Crystal, Symmetry, System, Method, Remark, Result
ordered Ba₀.₂₅Sr₀.₅Ca₀.₂₅S, #65, -, r²SCAN, -, hole mass (harmonic mean over directions) 0.572 m_e; highest zone-centre vibration of the computed cell 250.3 cm⁻¹; energy of mixing from Sr3CaS4 and Ba3CaS4 in the Cmmm structure -1.842 meV/atom
CNNaO, #160, at 5 GPa, GGA-PBEsol, -, hole mass (harmonic mean over directions) 2.029 m_e
AgCuSc2Se4, I-42m, -, r2SCAN+D3(BJ)-ATM, -, hole mass (harmonic mean over directions) 1.223 m_e
ordered In₀.₇₅Al₀.₂₅P₀.₇₅Sb₀.₂₅, #160, -, LDA, doubtful: the gap is so narrow that the bands may be inverted, hole mass (harmonic mean over directions) 0.112 m_e
NaAg4I5, I4/mmm, -, PBEsol+D3(BJ), -, hole mass (harmonic mean over directions) 0.562 m_e
Li2MgHfSe4, P2/m, -, WC, -, hole mass (harmonic mean over directions) 0.411 m_e
MgZn4Se4Te, Cm, -, GGA-PBEsol, -, hole mass (harmonic mean over directions) 0.269 m_e; shear modulus (Hill average) 23.95 GPa; Young's modulus (Hill average) 63.08 GPa; Poisson's ratio (Hill average) 0.317; longitudinal speed of sound in a polycrystal 4.224 km/s
CsFHg, #129, -, PBEsol+D3, doubtful: the gap is so narrow that the bands may be inverted, hole mass (harmonic mean over directions) 1.099 m_e
Al₄As₇Ga₃, #119, -, r²SCAN, -, hole mass (harmonic mean over directions) 0.209 m_e
Au2HfCl2Br4, C2/m, -, r²SCAN, -, hole mass (harmonic mean over directions) 2.997 m_e
Cd₄Mg₂S₇Zn, #160, -, r²SCAN, -, hole mass (harmonic mean over directions) 0.574 m_e
O₄PtSrZn, #10, -, GGA-PBEsol, doubtful, hole mass (harmonic mean over directions) 1.087 m_e
ordered Cd₀.₂Zn₀.₈S₀.₆Te₀.₄, #160, -, GGA-PBEsol, -, hole mass (harmonic mean over directions) 0.220 m_e; shear modulus (Hill average) 24.52 GPa; Young's modulus (Hill average) 64.76 GPa; elastic constant C11 94.12 GPa; elastic constant C12 44.37 GPa
BeHg₃S₄, #215, -, optB88-vdW, doubtful: the gap is so narrow that the bands may be inverted, hole mass (harmonic mean over directions) 0.893 m_e
KRbLaYTe3S, Pm, -, LDA, -, hole mass (harmonic mean over directions) 0.386 m_e; energy of mixing from KRbLaYTe4 and KRbLaYS4 in the P2/m structure 11.98 meV/atom
CdZn3STe3, R3m, -, MS0, -, hole mass (harmonic mean over directions) 0.236 m_e